Calculated properties

With r2SCAN+U, we obtain for triclinic MnCo3F12 in P-1, No. 2 a net spin moment of 0.00 μB/atom.
Calculations on BaInGa in P63/mmc with r²SCAN yield a net spin moment of 0.00 μB/atom.
With r²SCAN, we obtain for cubic ScLiCs2Cl6 in Fm-3m, No. 225 a net spin moment of 0.00 μB/atom.
Calculations on rhombohedral TaSBr in R3m, No. 160 with optB86b-vdW yield a net spin moment of 0.00 μB/atom.